Calculated properties

RbZnBiF<sub>6</sub> in P312 was studied in PBEsol, where its volume per atom equals 19.2 Å^3/atom.

Within PBEsol, CuScO<sub>2</sub> in C2/m (remark: doubtful: it relaxed to a cell whose proportions differ from the given one's by over 8%) is found to have an incompressibility of 148 GPa.

ilmenite-type ZnSnO<sub>3</sub> was studied in r2SCAN+rVV10, where its volume per atom equals 11.3 Å^3/atom.

Cu4Ge2SeSTe4 in Cm was studied in PBEsol, where its ΔE<sub>f</sub> equals -0.11 eV/atom.

Within HSE06, CdPt2Si2 in C2/m (on the lattice of MgPt2Si2) is found to have an average DOS within approximately ±0.2 eV of the Fermi level of 0.268 states/eV per atom.

Within MS-PBEl, Ti4C2SbAs in P-6m2 is found to have a calculated VBM–CBM gap of 0.00 eV.

ordered CdSn<sub>0.5</sub>Si<sub>0.5</sub>As<sub>2</sub> in I-42m (under uniaxial strain of +3.6% in the [100] direction, other dimensions fixed) was studied in BEEF-vdW, where its calculated VBM–CBM gap equals 0.00 eV.

SiC2N4 in Pn-3m was studied in HSE06, where its calculated minimum direct band gap equals 5.586 eV.

Within LDA, NaBaAs in P4/nmm is found to have a volume per atom of 28.4 Å^3/atom.

Pt6Zn2N in P4/mmm was studied in HSE06, where its calculated VBM–CBM gap equals 0.00 eV.

Pt4AgTi3Cu2 in Pmmm was studied in PBEsol, where its ΔE<sub>f</sub> equals -0.57 eV/atom.

TbRu2B2 in I4/mmm was studied in PBEsol+SOC, where its average DOS within approximately ±0.2 eV of the Fermi level equals 1.681 states/eV per atom, its largest single-site spin moment (m<sub>max</sub>) equals 5.761 μB and its maximum absolute local orbital moment equals 1.478 μB.